DFT results

With r2SCAN meta-GGA, we obtain for an O atom (bonded to 1 In, 1 Ga and 1 Zn at 1.82 to 2.05 Å) in amorphous-phase InGaZnO4 (non-defective cell, melt-quench realization 5) (remark: such values missed their lab check; a learned potential made the glass) a quadrupole coupling C_Q of ¹⁷O of 4.67 MHz and a field-gradient asymmetry η of 0.87.